## pristine p(2×2)-reconstructed Si(100) with buckled dimers, surface Si atom (bonded to 3 Si, and to Si of the adsorbate; 0.4 Å below the adsorbate-free surface's top heavy atom; one of 2 alike) beside intact adsorbed SiCl2, surface coverage 0.85 nm⁻²
r2SCAN ΔSCF on r2SCAN+rVV10 geometries results
remark: its lab check passed, but had no case like this; at best metastable, as a reacted form is lower
Si 2p3/2 BE (vs. E_vac of the adsorbate-free surface, one-point calibration to experiment): 104.03 eV
Si 2p3/2 relative binding energy (substrate line set to zero): -0.22 eV
ΔBE_initial(Si 2p3/2) vs. substrate peak: -0.18 eV
Si 2p3/2 core-level shift from the substrate line (final-state part only): -0.04 eV

## OH-terminated α-cristobalite SiO2(101) bearing 4.9 single Si–OH groups per square nanometer, Si atom (in C6H18N3Si; bonded to 3 N, and to O of the surface) of the adsorbed product of the step O-H* + SiH(NMe2)3 → O-Si(NMe2)3* + H2, surface coverage 0.61 nm⁻²
HSE06 ΔSCF on r2SCAN+rVV10 geometries results
remark: its lab check passed, but had no case like this; the product may have lower forms
Si 2p3/2 BE (vs. E_vac of the adsorbate-free surface, one-point calibration to experiment): 107.09 eV
Si 2p3/2 relative binding energy (substrate line set to zero): -1.60 eV